Calculated properties

According to PBEsol, Hf3Te2 (I4/mmm) has a coherence length without defects of 3924 nm, a product of λ and the phonons' mean square energy of 43 meV², a London penetration depth without defects of 77 nm and a logarithmic mean energy of the phonons that couple of 8.4 meV.
According to PBEsol, harmonic, AuScGe (F$\bar{4}$3m) (element: Au) has a lowest optical phonon at Γ (negative if imaginary) by PBEsol of 166 cm⁻¹, a highest phonon at Γ without the LO shift by PBEsol of 229 cm⁻¹, a lowest phonon among the waves that double the cell (negative if imaginary) by PBEsol of 62 cm⁻¹, a most imaginary phonon (negative, or 0 if there is none) by PBEsol of 0 cm⁻¹, a top of the phonon spectrum by PBEsol of 269 cm⁻¹ and a mean phonon frequency by PBEsol of 162 cm⁻¹.
According to r²SCAN, MgCu2Al (P3m1) has a calculated band gap of 0.00 eV.
At the r²SCAN, for the best-conducting or the mean polarisation level, AlB2-type niobium diboride shows an energy of the lowest plasmon for the best-conducting or the mean polarisation of 23.48 eV.
At the HSE06 level, potassium selenocyanate (R3m) shows a calculated least direct gap of 5.22 eV.
At the r²SCAN level, Pb$_2$BaO$_3$ (R$\bar{3}$m) shows a density of 6.93 g/cm³.
At the r²SCAN level, BaCs$_3$HTe$_2$ (I4mm) shows a magnetic moment of 0.00 μB per atom.
According to r²SCAN, MoCs$_4$O$_5$ (I4) has a formation energy of -1.97 eV per atom.
At the B3LYP level, TcRu2B5 (No. 187) shows a density of 7.89 g/cm³.
At the HSE06 level, Ta$_2$Na$_2$O$_5$F$_2$ (P2$_1$) shows a calculated least direct gap of 4.57 eV and a calculated band gap with spin-orbit coupling of 4.48 eV.
At the Boltzmann equation in PET-MAD, on a structure that the potential relaxed and DFT didn't level, TlRbTe$_2$ (I4/mcm) (temperature: 300) shows a mean lattice thermal conductivity at 300 K by the Boltzmann equation in a learned potential of 0.97 W/(m K), a lattice thermal conductivity in its best direction at 300 K by the Boltzmann equation in a learned potential of 1.58 W/(m K), a lattice thermal conductivity in its worst direction at 300 K by the Boltzmann equation in a learned potential of 0.66 W/(m K), a ratio of the best direction's lattice thermal conductivity to the worst's at 300 K by the Boltzmann equation in a learned potential of 2.40, a mean lattice thermal conductivity with one isotope of each element at 300 K by the Boltzmann equation in a learned potential of 0.97 W/(m K) and a mean width of the phonons, as a share of their frequency, at 300 K by the Boltzmann equation in a learned potential of 3.6 %.
At the r²SCAN+rVV10 level, Ca$_4$LiB$_3$N$_6$ (Im$\bar{3}$m) shows a density of 2.68 g/cm³, an energy above competing phases of -47 meV/atom and a cohesive energy of 5.54 eV/atom. In experiments on Ca4LiB3N6 (Im-3m), the density is 2.615 g/cm³ (cubic, X-ray density).